| compound | symmetry | case | theory | remark | result | measured |
|---|---|---|---|---|---|---|
| CaCdPH | R3̄m | - | AM05 | doubtful: it includes the strain energy of another functional's geometry | formation energy -0.6 eV/atom | - |
| CuIn | P63/mmc | -1.5% uniaxial strain along [1-100] | DFT (r2SCAN) | - | mean density of states in a window of roughly ±0.2 eV centred on EF 0.425 states/eV per atom; Fermi-surface average of vF 10.42 10⁵ m/s; strain energy 0.683 meV atom⁻¹; σ (uniaxial, tension positive) -0.625 GPa | - |
| Ti₅Au | Cmmm | - | PET-MAD-S 1.6 (machine-learned potential) | - | bulk modulus B 112 GPa | - |
| Rh2In2Sn | P-3m1 | -1.5% biaxial strain in the (0001) plane | BLYP | - | calculated bandgap energy 0.0 eV | - |
| Sr2LuSbO6 | C2/m | - | DFT (r2SCAN) | - | me* 0.39 m₀ | - |
| KNaCdTe₂ | I4̄m2 | - | DFT (r2SCAN) | - | formation energy -0.9 eV/atom | - |
| Zr₂SnS₆ | P3̄m1 | - | rVV10 | - | calculated bandgap energy 0.8 eV | - |
| PtCu3 | Pm-3m | +1.2% biaxial strain in the (001) plane | DFT-PBEsol | - | mean density of states in a window of roughly ±0.2 eV centred on EF 0.473 states/eV per atom; strain energy 1.598 meV atom⁻¹; average in-plane normal stress (+ tensile, − compressive) 1.847 GPa | - |
| Pb₄SnSe₂Te₃ | R3m | - | GFN1-xTB (tight binding) | without LO-TO splitting | highest Γ-point phonon frequency 200 1/cm | - |
| CoNiB₂ | Amm2 | - | DFT-PBEsol | - | wavenumber of the lowest-lying optical phonon at the Brillouin zone centre (negative if imaginary) 242.6 1/cm; λep 0.348; electronic MFP λe (T = 300 K) 6.001 nm | - |
| V₆In₂N | Fm3̄m | - | HISS | - | atomic volume 13 A^3/atom | - |
| Hg₃ZnS₃Te | R3m | - | DFT (r2SCAN) | doubtful: the gap is so narrow that the bands may be inverted | me* 0.03 m₀ | - |
| AuGePSe | R3m | - | PET-OMat-S (machine-learned potential) | without LO-TO splitting | highest Γ-point phonon frequency 351 1/cm | - |
| post-perovskite magnesium metasilicate | - | +2% strain applied along the [010] axis | DFT (r2SCAN) | - | total (electronic + ionic) dielectric constant 15 | unstrained MgSiO3 (phase not stated): static permittivity = 6 (ceramic, at 1 MHz) |
| ZrVAs₂ | P6₃mc | - | SevenNet-l3i5 (machine-learned potential) | not the ground state | atomic volume 19 A^3/atom | - |
| GaIn₂BP₄ | Pm | - | DFT (r2SCAN) | - | atomic volume 20 A^3/atom | - |